DFT results

reaction RuO(tmm)* → Ru(tmm)* + O* on Ru(0001), tmm: trimethylenemethane by harmonic transition-state theory on RPBE//rev-vdW-DF2 (remark: the saddle has no imaginary mode on a rigid slab) -> decadic logarithm of the forward rate coefficient in s⁻¹ at 200 °C 7.0, decadic logarithm of the forward rate coefficient in s⁻¹ at 300 °C 8.1, decadic logarithm of the forward rate coefficient in s⁻¹ at 400 °C 8.8, log10 of the reverse rate constant in s⁻¹ at 300 °C, per site at unit coverages 7.6